Formula & Case & Functional & Remark & Formation energy relative to CH4(g), H2O(g) and H2(g) [eV] \\
\hline
CHOH(ads) on Ru(0001) at a preadsorbed p-cymene coverage of 0.6 nm⁻² & 1.59 nm² cell, cymene: p-cymene & RPBE//rev-vdW-DF2 & the same calculation in rev-vdW-DF2 missed its lab check on clean surfaces; an adsorbed state may be short-lived & 2.15 \\